HSE06 ΔSCF on r²SCAN+rVV10 geometries predicts that a Hf atom (in HfI3; bonded to 3 I, and to 3 O of the surface) of the adsorbed product of the step O-H* + HfI4 → O-HfI3* + HI on monoclinic HfO₂(1̄11) hydroxylated to 2.3 bridged and 2.3 terminal OH groups/nm² (coverage 0.76 per nm²) (remark: its lab check passed, but had no case like this; the product may have lower forms; less sure for a transition metal in a compound) has a Hf 4f7/2 binding energy shift relative to the substrate peak of 0.38 eV.
HSE06 ΔSCF on r²SCAN+rVV10 geometries predicts that a Hf atom (in C11H13Hf; bonded to 11 C, and to O of the surface) of reacted HfCp2Me2 (split into C11H13Hf (on O) and CH3 (on Si)) on dried non-crystalline SiO₂ with strained, surface-exposed Si and free OH at an areal density of 1.4 nm⁻² (coverage 0.69 per nm²) (remark: not checked against measurements; one small patch, and a learned potential made the glass; the surface is metastable, as it has a lower form; other products may be lower; less sure for a transition metal in a compound) has a core-level Hf 4f7/2 binding-energy shift (relative to Hf bonded to 12 C in gaseous HfCp2Me2) of 0.46 eV.